Computed values

## tetragonal SnVTi (I4/mmm, #139), (001) slab, 21.4 Å thin film
PBEsol results
density of states within about 0.2 eV of the Fermi level: 0.697 states/eV per atom

## tetragonal AlCu2LaMg (I-4m2, #119), (100) slab, 4.1 Å thin film
r²SCAN+SOC results
remark: doubtful
density of states within about 0.2 eV of the Fermi level: 0.912 states/eV per atom

## WNi2Cu (P4/mmm), (110) surface, 7.5 Å film
r²SCAN results
density of states within about 0.2 eV of the Fermi level: 0.649 states/eV per atom

## hexagonal Pt2Te (P63/mmc, #194), (0001) slab, 13.0 Å thin film
r²SCAN+SOC results
density of states within about 0.2 eV of the Fermi level: 0.379 states/eV per atom

## tetragonal Au6NiPd (I4/mmm, #139), (100) slab, 10.1 Å thin film
HSE06 results
remark: doubtful
density of states within about 0.2 eV of the Fermi level: 0.233 states/eV per atom

## Mg3Ir2RhIn3 (P-62m), (10-10) surface, 13.2 Å film
SCAN+rVV10 results
density of states within about 0.2 eV of the Fermi level: 0.422 states/eV per atom

## monoclinic V3Ti2Si4 (P21/c, #14), (100) slab, 12.1 Å thin film
PBEsol results
density of states within about 0.2 eV of the Fermi level: 0.570 states/eV per atom

## tetragonal RhMg2 (I4/mmm, #139), (110) slab, 6.7 Å thin film
WC results
density of states within about 0.2 eV of the Fermi level: 0.500 states/eV per atom

## tetragonal Al4NiIrRu4 (P4mm, #99), (110) slab, 8.3 Å thin film
HSE06 results
density of states within about 0.2 eV of the Fermi level: 0.585 states/eV per atom

## TaRu3 (P63/mmc)
r²SCAN results
density of states within about 0.2 eV of the Fermi level: 1.135 states/eV per atom

## Y3RhAl3Sn2 (P-62m)
r²SCAN results
density of states within about 0.2 eV of the Fermi level: 0.271 states/eV per atom

## Pt2PdB (Cmcm), (100) surface, 5.1 Å film
LDA results
density of states within about 0.2 eV of the Fermi level: 0.504 states/eV per atom

## hexagonal AlAg3 (P-6m2, #187), (11-20) slab, 5.8 Å thin film
r²SCAN results
remark: doubtful
density of states within about 0.2 eV of the Fermi level: 0.312 states/eV per atom

## In2RhBa, (001)-oriented slab, t ≈ 8 Å, outermost In atoms replaced with Al
LDA results
density of states within about 0.2 eV of the Fermi level: 0.414 states/eV per atom

## rhombohedral BiSb2Te4 (R-3m, #166), two-dimensional (2D) nanosheet, 1-layer-thick film
r²SCAN results
remark: doubtful
density of states within about 0.2 eV of the Fermi level: 0.535 states/eV per atom

## rhombohedral Al2Cu3Pt2 (R3m, #160)
HSE06 results
density of states within about 0.2 eV of the Fermi level: 0.310 states/eV per atom

## SrCu3 (R-3m)
HSE06 results
density of states within about 0.2 eV of the Fermi level: 0.295 states/eV per atom
mean Fermi velocity: 8.591 10⁵ m/s

## trigonal Nb2C (P-3m1, #164)
BLYP results
density of states within about 0.2 eV of the Fermi level: 0.484 states/eV per atom

## tetragonal Ni3B (I-4, #82), (110) slab, 11.8 Å thin film
LDA results
density of states within about 0.2 eV of the Fermi level: 0.798 states/eV per atom

## orthorhombic PdMgF4 (Cmmm, #65), (010) slab, 13.3 Å thin film
MS0 results
density of states within about 0.2 eV of the Fermi level: 0.347 states/eV per atom

## tetragonal NbTa4C5 (I4/m, #87)
r²SCAN results
density of states within about 0.2 eV of the Fermi level: 0.310 states/eV per atom

## orthorhombic Ru6NbTi5 (Immm, #71), (001) slab, 13.0 Å thin film
HSE06 results
density of states within about 0.2 eV of the Fermi level: 0.446 states/eV per atom

## hexagonal HfNbCSn (P63mc, #186), (11-20) slab, 8.1 Å thin film
LDA results
density of states within about 0.2 eV of the Fermi level: 0.514 states/eV per atom

## orthorhombic Ni3AsS (Pmc21, #26), (110) slab, 9.5 Å thin film
PBEsol results
density of states within about 0.2 eV of the Fermi level: 0.757 states/eV per atom

## cubic ReTe2 (Pa-3, #205), (001) slab, 6.5 Å thin film
PBEsol results
density of states within about 0.2 eV of the Fermi level: 0.535 states/eV per atom

## trigonal Ga2Pt2ScCa (P-3m1, #164)
HSE12s results
density of states within about 0.2 eV of the Fermi level: 0.451 states/eV per atom

## tetragonal CaSrBa2 (P4mm, #99), (110) slab, 6.8 Å thin film
HSE06 results
remark: doubtful
density of states within about 0.2 eV of the Fermi level: 1.224 states/eV per atom

## BaCaAu2 (P4/mmm)
r²SCAN results
density of states within about 0.2 eV of the Fermi level: 0.667 states/eV per atom
mean Fermi velocity: 5.304 10⁵ m/s

## TaW2Mo (Immm)
r²SCAN+SOC results
density of states within about 0.2 eV of the Fermi level: 0.373 states/eV per atom
mean Fermi velocity: 7.393 10⁵ m/s

## tetragonal Ti2As (I4/mmm, #139)
r²SCAN+rVV10 results
density of states within about 0.2 eV of the Fermi level: 0.642 states/eV per atom

## trigonal Al3CoRhRu (P3m1, #156), (11-20) slab, 4.1 Å thin film
PBEsol results
density of states within about 0.2 eV of the Fermi level: 1.001 states/eV per atom
spin polarisation near the Fermi level: -42.08 %
largest spin moment on one atom: 1.160 μB

## La3Ni3Ge2, (001) film, about 8 Å thick (on the ordered crystal's own axes), with Y for the outermost La
HSE06 results
density of states within about 0.2 eV of the Fermi level: 0.817 states/eV per atom